intermetallic Co3Ag2Cu3 [Cm], neutral cobalt vacancy (V_Co) (next to 5 Ag, 2 Co and 5 Cu), 24 atoms/cell
functional: DFT-PBEsol
density of states within about 0.4 eV of the Fermi energy: 0.955 states/eV per atom
spin polarization around the Fermi energy: -64.51 %
net spin magnetic moment per cell: 13.37 Bohr magnetons
largest single-site spin moment (m_max): 1.714 Bohr magnetons

Co9B2Si4 [I-42m]
functional: DFT-HSE06
density of states within about 0.4 eV of the Fermi energy: 0.188 states/eV per atom
spin polarization around the Fermi energy: 29.77 %
largest single-site spin moment (m_max): 1.104 Bohr magnetons

γ-Nb4N3 [I4/mmm]
functional: r²SCAN+rVV10
density of states within about 0.4 eV of the Fermi energy: 0.376 states/eV per atom

niobium tungsten oxide NbWO4 [I41md], neutral niobium vacancy (V_Nb), 36 atoms/cell
functional: DFT-PBEsol
density of states within about 0.4 eV of the Fermi energy: 0.348 states/eV per atom

intermetallic Ti7Al [Fm-3m], neutral aluminum vacancy (V_Al), 32 atoms/cell
functional: DFT-PBEsol
density of states within about 0.4 eV of the Fermi energy: 1.554 states/eV per atom

intermetallic Co2Pt3Ni [P4/mmm], iron replacing cobalt (Fe_Co) (site 1 of 3), 25% Fe-doped
functional: DFT (LDA)
density of states within about 0.4 eV of the Fermi energy: 1.266 states/eV per atom
spin polarization around the Fermi energy: -30.55 %
net spin magnetic moment per cell: 11.17 Bohr magnetons
largest single-site spin moment (m_max): 2.779 Bohr magnetons

Nb3CN2 [P-6m2], fluorine replacing nitrogen (F_N) (site 2 of 3), 1/16 substitution
functional: DFT-PBEsol
density of states within about 0.4 eV of the Fermi energy: 0.333 states/eV per atom

ScTiPd6 [P4/mmm], Au substituting for Pd (next to 8 Pd and 4 Ti), 1 in 24
functional: BEEF-vdW
remark: doubtful
density of states within about 0.4 eV of the Fermi energy: 0.417 states/eV per atom

intermetallic Zr2PtGa3 [P63/mmc], neutral zirconium vacancy (V_Zr), 36 atoms/cell
functional: DFT-HSE06
density of states within about 0.4 eV of the Fermi energy: 0.551 states/eV per atom

Y9Al3N2 [P-3m1]
functional: TM
density of states within about 0.4 eV of the Fermi energy: 0.698 states/eV per atom

vanadium silicide VSi2 [I4/mmm], germanium replacing silicon (Ge_Si), 1/18 substitution
functional: r²SCAN+SOC
density of states within about 0.4 eV of the Fermi energy: 0.403 states/eV per atom

NiAs-type IrSn
functional: rSCAN
density of states within about 0.4 eV of the Fermi energy: 0.383 states/eV per atom

Ga12Al6O2N13As3 [P3], two solute atoms far from each other
functional: rMS-RPBEl
density of states within about 0.4 eV of the Fermi energy: 0.089 states/eV per atom

intermetallic MnAu3Cu4 [Pmma]
functional: r²SCAN+rVV10
density of states within about 0.4 eV of the Fermi energy: 0.325 states/eV per atom
spin polarization around the Fermi energy: -13.00 %
largest single-site spin moment (m_max): 4.205 Bohr magnetons

B20 PtAl [P213]
functional: BEEF-vdW
density of states within about 0.4 eV of the Fermi energy: 0.245 states/eV per atom

NbSnTe2SSe [Pm]
functional: r²SCAN+D3(BJ)
density of states within about 0.4 eV of the Fermi energy: 0.327 states/eV per atom
mixing energy relative to NbSnS3Se and NbSnTe3Se in the Pm structure: 7.768 meV/atom